Experiment gives LaNi4Al (P6/mmm) a formation enthalpy of -58.6 kcal/mol (aluminum solution calorimetry). a learned potential, on a structure that the potential relaxed and DFT didn't gives LaNi4Al in P6/mmm, #191 a mean atomic volume of the structure optimised with a machine-learned potential and not with DFT of 14.88 Å3/atom, an E_f (MLIP energy and geometry, not DFT-relaxed) of -0.365 eV atom⁻¹ and a machine-learned force field energy above the hull of competing phases (MLFF-optimised geometry, not optimised by DFT) of 89 meV/atom.